DFT results

Within r²SCAN+rVV10, AgBiTe2 (space group R-3m) is found to have a density of 8.18 g/cm3, an E_hull (compound itself excluded from the hull) of 13 meV per atom, a cohesive energy of 2.87 eV/atom and a Fermi-level density of states of 0.04 per eV per atom. Experiment gives AgBiTe2 (phase not stated) a density of 8.14 g/cm³ (X-ray density).
Within r²SCAN+rVV10, kesterite CZGS (space group I-4) is found to have an a-axis lattice thermal conductivity at 300 K (r2SCAN, phonon BTE) of 9.24 W/mK, a κ_ph(300 K) parallel to b from the Peierls–Boltzmann equation at the r²SCAN level of 9.24 W/mK, a c-axis phonon thermal conductivity κ_ph at T = 300 K (Boltzmann transport equation, r²SCAN meta-GGA) of 9.13 W/mK, a phonon MFP at 50% of cumulative κ_L at 300 K from the Boltzmann transport equation with r2SCAN of 152.2 nm, an isotopically pure average lattice thermal conductivity at 300 K (r2SCAN, BTE) of 9.31 W/mK and a relative weight of four-phonon processes in the scattering of heat-conducting phonons at 300 K (r2SCAN Boltzmann transport) of 14.4 %.
The (101) surface of Mg3Hg2Se5 (space group C2) was studied in r²SCAN, where its surface energy per unit area equals 0.4 J/m^2.
A (321)-oriented surface of Tb (terbium metal) (space group Im-3m) was studied in r²SCAN (remark: perhaps lowered by a distortion), where its surface energy per unit area equals 0.8 J/m^2.
Within r²SCAN, the (101) surface of SmCoGe (space group Pnma) is found to have a surface energy per unit area of 1.0 J/m^2.
Within r²SCAN+rVV10, InSiS₃ (space group P-31m) is found to have a calculated VBM–CBM gap of 1.6 eV.
LaCN₂F (space group Cmcm) was studied in r²SCAN, where its a-axis lattice thermal conductivity at 300 K (r2SCAN, phonon BTE) equals 2.99 W/mK, its κ_ph(300 K) parallel to b from the Peierls–Boltzmann equation at the r²SCAN level equals 2.75 W/mK, its c-axis phonon thermal conductivity κ_ph at T = 300 K (Boltzmann transport equation, r²SCAN meta-GGA) equals 3.25 W/mK, its phonon MFP at 50% of cumulative κ_L at 300 K from the Boltzmann transport equation with r2SCAN equals 12.6 nm, its isotopically pure average lattice thermal conductivity at 300 K (r2SCAN, BTE) equals 3.00 W/mK and its relative weight of four-phonon processes in the scattering of heat-conducting phonons at 300 K (r2SCAN Boltzmann transport) equals 10.4 %.
KNa8In4 (space group I4/mmm) was studied in r²SCAN, where its electrical resistivity of a square nanowire 8 nm wide at 300 K (r2SCAN, with any SOC correction) equals 15.6 micro-ohm cm, its τ_Drude (300 K, r2SCAN, SOC-corrected where applicable) equals 11.3 fs, its electron-phonon resistivity at 77 K in the Ziman approximation equals 4.13 micro-ohm cm, its plasma frequency (r2SCAN, with any SOC correction) equals 4.85 eV, its r2SCAN phonon-limited temperature coefficient of resistivity α at 300 K with any correction for spin-orbit coupling equals 0.340 % per K and its ρ_max/ρ_min over directions (r2SCAN, SOC-corrected where applicable) equals 4.53.